Simulation summary

formula  case  functional  remark  formation energy at the metal gate Fermi level, chemical potential from H₂ molecules [eV]
H interstitial in a TiN(001)/amorphous HfO₂/TiN(001) stack containing 5.2 additional O per nm²  6.1 Å from the electrode's outer plane at interface 1, in the amorphous HfO2, 8.6×10¹³ per cm²  HSE06  one site in one model; includes a wider rearrangement of the stack; only one void was searched; not checked against measurements  -0.42